Crystal & System & Theory & Remark & Adsorption energy, negative when adsorption is favourable [eV] \\
\hline
tricarbonyl(2,3-dimethylbutadiene)ruthenium adsorbed on amorphous HfO2 with 6.7 OH per nm² & coverage 0.84 per nm², intact & r2SCAN+rVV10 & not checked against measurements; one small patch, and a learned potential made the glass & -1.09 \\